We ran HSE06 on r²SCAN geometries on an O atom (bonded to 3 In and 1 Zn; 3.24 Å from the defect) at an O vacancy (charge 0; the missing O was bonded to 1 In, 1 Ga and 2 Zn; nearest metals In at 1.7 Å, Zn at 1.9 Å, Zn at 2.1 Å, Ga at 2.6 Å and In at 3.3 Å) in am-InGaZnO4 (remark: such values missed their lab check; a learned potential made the glass) and found that its electric quadrupole coupling constant C_Q of the O-17 nucleus is -2.14 MHz.

We ran HSE06 on r²SCAN geometries on an O atom (bonded to 1 In and 2 Ga at 1.85 to 2.14 Å) (the lower in coupling of 2 such) in amorphous multicomponent oxide with In, Ga and Zn cations in a mole ratio of 1:3:2 (quenched sample no. 7, free of defects) (remark: such values missed their lab check; a learned potential made the glass) and found that its electric quadrupole coupling constant C_Q of the O-17 nucleus is 3.79 MHz.